InGaZnO4 (P2/m), vacancy of In, Ga and Zn ordered in rows, charge -2, spin 1/2, on the In site with 6 O at a mean 2.19 Å, about Cs symmetry, nucleus: Zn with 5 O at 1.96 to 2.21 Å, 2.02 Å from the atom with the most spin
functional: r2SCAN on HSE06 geometries
remark: the isotropic part lacks core polarization
⁶⁷Zn Fermi contact parameter a: -25.5 MHz
⁶⁷Zn anisotropic hyperfine constant b (A∥ = a + 2b): 3.85 MHz